Computed values

compound; space group; case; theory; valence band maximum below the vacuum level [eV]
orthorhombic ZnV2O6; #38; (110) facet, 3.7-Å-thick slab; vdW-DF-cx; 7.6